Calculated properties

At the HSE06 level, Ba$_2$SnPbO$_6$ [P4/mmm, No. 123] (remark: doubtful) shows a calculated minimum direct band gap of 1.388 eV. At the PBEsol level, SrWO$_4$ [P2/c, No. 13] (+1.5% uniaxial strain along [001]) shows a calculated band gap E$_g$ of 3.16 eV.